{"formula": "Li₆NI₂F", "sg": "Pmmn", "xc": "DFT (r2SCAN)", "E_form [eV atom⁻¹]": -1.3}